Task: estimate the DD-r2SCAN result for the hydrogen interstitial neighboring a silicon-site vacancy (H_i–V_Si) in zinc blende GeSi (No. 216) (an ordered alloy, net spin 1 μB at charge 0 and 2 μB at charge -1) (remark: the spin is unsure).
Answer: charge-state transition level (0/-) referenced to the VBM 0.41 eV and charge-state transition level (0/-) under the CBM 0.69 eV

Q: What does DFT (r2SCAN) give for the H-N pair (interstitial H and interstitial N) in Ru (P63/mmc) (96-site supercell, 4.72 Å apart, sharing no host neighbours, H beside 6 Ru, N beside 6 Ru)?
A: The relaxation volume change ΔV_rel on pairing is 0.0 Å^3, the maximum displacement d_max of the host atoms is 0.13 Å, the q_Bader(H) is -0.20 e, the nearest H–Ru separation is 1.91 Å, the q_Bader(N) is -1.09 e and the nearest N–Ru separation is 2.00 Å.

Task: estimate the r2SCAN+rVV10 result for Al,Ta-codoped polar orthorhombic Hf0.5Zr0.5O2 (Pca2₁) with 6.25% Al and 6.25% Ta on the cation sites ((001) film at -2% biaxial strain, one quasi-random Hf14Zr14Al2Ta2O64 cell, lowest unconstrained path found for polarization reversal in 32 formula units).
Answer: transition-state cell volume normalised by the number of cation sites 32.23 Å^3 and computed E_g (at the transition state) 4.23 eV

Q: What does DD-PBE0 on HSE06 geometries give for a cadmium substitutional on zirconium (Cd_Zr) in baddeleyite (zirconium oxide) (charge -1, spin 1/2, about C1 symmetry, nucleus: Zr with 7 O at 2.06 to 2.29 Å, 2.15 Å from the atom with the most spin) (remark: this charge is never the stable one)?
A: The quadrupolar coupling constant of ⁹¹Zr is 26.8 MHz and the site spin magnetisation (Voronoi-cell integration) is -0.008 electrons.

Task: estimate the harmonic transition-state theory on rev-vdW-DF2 result for the reaction SiH2I2* → SiH2I* + I* on Si-terminated tetragonal WSi2(112) precovered with 6.4 Br per nm² (1.24 nm² cell) (remark: this method missed its lab check on clean surfaces' barriers; the surface itself rearranges; the layer rearranges into a higher form than its reference, and a lower one may exist; the layer has a lower arrangement that the search missed).
Answer: log10 of the reverse reaction rate per site in s⁻¹ at unit coverages and 300 °C -0.6

Q: What does DD-PBE0 on HSE06 geometries give for a fluorine substitutional on carbon neighboring a carbon-on-silicon antisite defect (F_C–C_Si) in 4H-carborundum (4H polytype, charge 0, spin 1/2, on the hexagonal site of Si and the quasi-cubic site of C, about Cs symmetry, nucleus: Si with 4 C at 1.88 to 1.90 Å, 2.64 Å from the atom with the most spin, mean of 2 alike)?
A: The site spin magnetisation (Voronoi-cell integration) is 0.036 electrons.

Q: What does binary-encounter-Bethe (BEB) theory on G0W0 levels//ωB97X-D3(BJ) give for gaseous NClBr2 (name: dibromochloroamine) (remark: not checked against measurements)?
A: The Maxwellian electron-impact ionization rate coefficient at T_e = 2 eV is 3.7e-16 m³/s, the Maxwellian electron-impact ionization rate coefficient at T_e = 3 eV is 3.1e-15 m³/s, the Maxwellian electron-impact ionization rate coefficient at T_e = 5 eV is 2e-14 m³/s and the Maxwellian electron-impact ionization rate coefficient at T_e = 10 eV is 1e-13 m³/s.

Task: estimate the PW6B95-D3(BJ)//ωB97X-D3(BJ) result for the initial complex formed between SiH3N(CH3)2 and GeH2 in the gas phase en route to the insertion product CH3N(CH3)SiH2GeH3 (singlet) (remark: not checked against measurements).
Answer: enthalpy relative to the separated reactants at 298 K -101.8 kJ mol⁻¹

Task: estimate the HISS result for interstitial C in C (Fd-3m) (net spin 1 μB at charge -1 and 0 μB at charge -2, in a metastable form at charge -2) (remark: one charge would lose its carrier to a band).
Answer: generalized coordinate change ΔQ, charge states -1/-2 0.22 amu^½ Å and largest atomic displacement between the -1 and -2 charge states 0.02 Å

Q: What does PBEsol on HSE06 geometries give for C on O's site next to Mg on Hf's site in HfZrO4 (Pc) (polar orthorhombic phase, Hf and Zr in alternate (001) planes, charge +1, spin 1/2, on the O site with 2 Hf and 1 Zr at a mean 2.11 Å, about C1 symmetry, nucleus: O with 1 C at 1.38 Å, 1 Mg at 2.12 Å, 1 Zr at 2.31 Å and 1 Hf at 2.67 Å, 1.38 Å from the atom with the most spin) (remark: this charge is never the stable one)?
A: The Fermi contact hyperfine coupling a_iso of ¹⁷O is -8.35 MHz, the uniaxial hyperfine constant b of the oxygen-17 nucleus (A∥ = a + 2b) is -18.3 MHz, the ¹⁷O quadrupole coupling constant is -6.83 MHz and the site spin magnetisation (Voronoi-cell integration) is 0.110 electrons.

Q: What does ωB97X-D3(BJ) give for the gas-phase protolysis Ir(CH2CHCHCH2)Cp + HCOOH → Ir(CH2CHCHCH2)(HCOO) + CpH?
A: The activation entropy ΔS‡ at 298 K and 1 bar for the singlet pathway from isolated reactants is -166.9 J/(mol K) and the zero-point vibrational energy contribution to the enthalpy of activation from separated reactants along the singlet path is -12.7 kJ mol⁻¹.

Task: estimate the G0W0@ωB97X-D3(BJ)//ωB97X-D3(BJ) result for gaseous SnOI2 (name: diiodooxotin) (remark: not checked against measurements).
Answer: binding energy of occupied level 8, counted from the highest, with levels of like energy grouped 12.4 eV, binding energy of occupied level 9, counted from the highest, with levels of like energy grouped 15.6 eV, binding energy of occupied level 10, counted from the highest, with levels of like energy grouped 21.9 eV, binding energy of occupied level 11, counted from the highest, with levels of like energy grouped 22.4 eV and binding energy of occupied level 12, counted from the highest, with levels of like energy grouped 26.7 eV

Task: estimate the DFT (r2SCAN) result for an O atom (neighbours Ga at 1.85 Å (which has 4 O), In at 2.20 Å (4 O), In at 2.22 Å (5 O), In at 2.32 Å (4 O); 2.76 Å from the defect) at an O vacancy with one H 3.1 Å away (charge 0; as H on metal; the missing O was bonded to 1 In, 1 Ga and 1 Zn; the metals nearest to the vacant site are In at 1.7 Å, Zn at 2.2 Å, Zn at 3.2 Å, In at 3.4 Å and Ga at 3.4 Å) in amorphous InGaZnO4 of low density (4.75 g/cm³) (remark: not checked against measurements; a learned potential made the glass; this form is never the stable one in HSE06).
Answer: ¹⁷O isotropic hfcc -52.2 MHz, principal value of A(¹⁷O) with the smallest magnitude -43.4 MHz, ¹⁷O HFC tensor principal value of intermediate magnitude -43.7 MHz and largest-magnitude principal value of the ¹⁷O hyperfine tensor -69.5 MHz

Task: estimate the DFT (r2SCAN) result for the zinc interstitial (Zn_i) in zinc blende gallium monophosphide (in the lowest form on its migration path) (remark: not checked against measurements).
Answer: ΔV_rel (q = +2, E_F = E_V) 17.0 Å^3 and Ω_rel for q = +2 with E_F at the conduction-band minimum 10.9 Å^3

Task: estimate the RPBE//rev-vdW-DF2 result for an adlayer of Cp on Al-terminated NiAl(100) (1.49 nm² cell) (remark: not checked against measurements).
Answer: average formation energy per adsorbate with respect to CH4 and H2 gases, 0.7 adsorbates/nm² 5.26 eV, average formation energy per adsorbate with respect to CH4 and H2 gases, 1.3 adsorbates/nm² 5.35 eV, average formation energy per adsorbate with respect to CH4 and H2 gases, 2.0 adsorbates/nm² 5.43 eV, average formation energy per adsorbate with respect to CH4 and H2 gases, 2.7 adsorbates/nm² 5.50 eV, average formation energy per adsorbate with respect to CH4 and H2 gases, 3.3 adsorbates/nm² 5.93 eV and average formation energy per adsorbate with respect to CH4 and H2 gases, 4.0 adsorbates/nm² 6.21 eV

Task: estimate the ωB97M-V//ωB97X-D3(BJ) result for the reactant complex of the gas-phase silylation MoO2(acac)2 + SiH2Cl2 → MoO2(SiHCl2)(acac) + Hacac (singlet; Hacac: acetylacetone (enol), acac: acetylacetonate) (remark: not checked against measurements).
Answer: enthalpy relative to the separated reactants at 298 K -28.4 kJ mol⁻¹

Task: estimate the r2SCAN+rVV10 result for the band of the bend of CH bonded to two C and Ru (the 2nd highest in wavenumber of 6 such; one mode per cell) at the reacting site before the step O-Ru(C5H5)(CO)2* + H2O → O-Ru(OH)(CO)2* + CpH (earlier: RuCpEt(CO)2 binds at O-H and loses Et as C2H6) on Q³ α-cristobalite SiO2(101) surface (4.9 SiOH nm⁻²) (1.6 nm² cell) (remark: such values missed their lab check in r2SCAN+rVV10).
Answer: harmonic frequency 1278 1/cm and harmonic frequency of the deuterated isotopologue (D replacing H) 1003 1/cm

Q: What does r2SCAN+rVV10//rev-vdW-DF2 give for the formation of CCCHCC* and H* from CHCCHCC* on the Al/Co-terminated CoAl(110) slab with O preadsorbed at an areal density of 4.4 nm⁻² (0.91 nm² cell) (remark: the same calculation in rev-vdW-DF2 missed its lab check on clean surfaces' barriers; the layer rearranges into a lower form than its reference; the energy of spin polarization is rev-vdW-DF2's; counts from the reactant's rearranged layer; the slab's lower magnetic state isn't used)?
A: The reverse E_a relative to isolated adsorbed products is 1.12 eV.

Q: What does ωB97M-V/SMD//B3LYP-D4 give for the aqueous etch step in which F⁻ breaks the Si-O bond of Si(OH)2F-OH (3 further explicit waters, etchant at 1 mol/L, associative path) (remark: this method missed its lab check)?
A: The electronic energy of the second transition state (Si–O bond breaking with hydrogen transfer) with respect to the isolated reactants is -2.6 kJ mol⁻¹ and the electronic energy ΔE of the product complex referenced to the free reactants is -56.0 kJ mol⁻¹.

Task: estimate the rev-vdW-DF2 result for the reaction NH3* + O* → NH2* + OH* on Al-terminated D023-ZrAl3(110) (remark: not checked against measurements).
Answer: ΔE_rxn (species adsorbed separately) -0.40 eV

Q: What does hybrid DFT (HSE06) give for a sulfur substitutional on oxygen (S_O) in corundum (aluminium oxide) (with the pure elements as reservoirs) (remark: not checked against measurements)?
A: The defect formation energy at the valence band maximum (q = +4) is -1.46 eV.

Q: What does HSE06 on r2SCAN geometries give for Bi_P at the In core of the 90° Shockley partial dislocation in indium monophosphide (No. 216) (Burgers vector 1/6⟨112⟩, line along ⟨110⟩, glide plane (111), core structure: glide set, with the double-period reconstruction, one defect per 16.7 Å of line) (remark: the same calculation in r2SCAN missed its lab check in Si; the core shifts or is rebuilt, so it depends on the defects' spacing; includes the potential of a charged line, which depends on the cell)?
A: The defect–dislocation binding energy (>0 attractive), Fermi level 64% up the band gap, core charge +2, bulk charge 0 is 0.96 eV.

Task: estimate the B3LYP-D4/C-PCM result for the aqueous cleavage of the Ge-O bond of Ge(OH)3-OGe(OH)3 (a cluster model of GeO2) by oxalic acid (3 further explicit waters, etchant at 1 mol/L, associative path) (remark: this method missed its lab check).
Answer: ΔG at 25 °C from the lower to the upper of the two points defining the ωB97M-V barrier 34.8 kJ mol⁻¹

Task: estimate the hybrid DFT (HSE06) result for a selenium substitutional on nitrogen (Se_N) in beta-trisilicon tetranitride (No. 176) (charge +2, spin 1/2, on the N site with 3 Si at a mean 1.73 Å, about C3h symmetry, nucleus: Si with 3 N at 1.68 to 1.69 Å and 1 Se at 2.25 Å, 2.25 Å from the atom with the most spin, mean of 3 alike) (remark: the isotropic part lacks core polarization).
Answer: weakest principal silicon-29 hyperfine coupling 8.54 MHz, ²⁹Si A-tensor principal component of second-largest magnitude 8.83 MHz and ²⁹Si principal hyperfine coupling constant of largest magnitude 10.1 MHz